Simulation summary

r²SCAN run on YScPt (No. 129) finished: electronic DOS in a window of about ±0.2 eV centered on the Fermi energy = 1.655 states/eV per atom, free-carrier plasma energy averaged over all directions = 2.968 eV, ab-plane unscreened plasma frequency = 2.881 eV, bare c-axis plasma frequency ωp,c = 3.134 eV, direction-averaged resistivity scaling figure of merit (ρ0λ) = 13.56 10⁻¹⁶ Ω m², ρλ perpendicular to the c-axis = 14.71 10⁻¹⁶ Ω m²
SOGGA run on In2SnPb (I-4m2), +1% uniaxial strain along [010] finished: electronic DOS in a window of about ±0.2 eV centered on the Fermi energy = 0.528 states/eV per atom, ΔE vs. the undeformed cell = 0.178 meV per atom, σ_uniaxial (tensile > 0) = 0.239 GPa
AM05 run on CaZnGa2Si (No. 44) finished: electronic DOS in a window of about ±0.2 eV centered on the Fermi energy = 0.218 states/eV per atom
r2SCAN-L run on Ca2Rh3Sb (No. 166) finished: electronic DOS in a window of about ±0.2 eV centered on the Fermi energy = 0.573 states/eV per atom
r2SCAN+SOC run on Mg4CuGa (No. 97), ε_biax = -3% in the (100) plane finished: electronic DOS in a window of about ±0.2 eV centered on the Fermi energy = 0.345 states/eV per atom, direction-averaged in-plane stress σip (positive for tension) = -1.915 GPa
GAM run on Ba2YZrO6 (C2/m), +2.4% biaxial strain in the (001) plane, other dimensions held finished: electronic DOS in a window of about ±0.2 eV centered on the Fermi energy = 0.943 states/eV per atom, ΔE vs. the undeformed cell = 12.64 meV per atom, direction-averaged in-plane stress σip (positive for tension) = 5.382 GPa
r²SCAN run on Sc4RuIr3 (No. 139) finished: electronic DOS in a window of about ±0.2 eV centered on the Fermi energy = 0.296 states/eV per atom
LDA run on ScPtAg (I4mm) finished: electronic DOS in a window of about ±0.2 eV centered on the Fermi energy = 0.513 states/eV per atom, ⟨vF⟩ = 4.561 10⁵ m/s
HSEsol run on Hf2Ti3Pt (No. 166) finished: electronic DOS in a window of about ±0.2 eV centered on the Fermi energy = 0.922 states/eV per atom
SOGGA11 run on In2AsSb (R-3m) finished: electronic DOS in a window of about ±0.2 eV centered on the Fermi energy = 0.498 states/eV per atom, ⟨vF⟩ = 7.725 10⁵ m/s
MVS run on PdAu2Sn4 (No. 166), uniaxial [0001] strain of +2% finished: electronic DOS in a window of about ±0.2 eV centered on the Fermi energy = 0.377 states/eV per atom
WC run on Cu3S2 (No. 155), at the lattice parameters of Pd3S2 finished: electronic DOS in a window of about ±0.2 eV centered on the Fermi energy = 1.069 states/eV per atom
LDA run on WVS3Se (No. 156), (0001) biaxial strain, ε∥ = +1.5%, ε⊥ = 0 finished: electronic DOS in a window of about ±0.2 eV centered on the Fermi energy = 0.406 states/eV per atom, DOS spin polarization near EF = -41.51 %, maximum site-projected spin moment = 0.563 Bohr magnetons
HSE06 run on W3Ge5As (No. 5), at the lattice parameters of Ta3Ge5As finished: electronic DOS in a window of about ±0.2 eV centered on the Fermi energy = 0.326 states/eV per atom
r2SCAN+SOC run on ordered In0.75Al0.25Bi (No. 160) finished: electronic DOS in a window of about ±0.2 eV centered on the Fermi energy = 0.076 states/eV per atom
r²SCAN run on NbIr (No. 10) finished: electronic DOS in a window of about ±0.2 eV centered on the Fermi energy = 0.945 states/eV per atom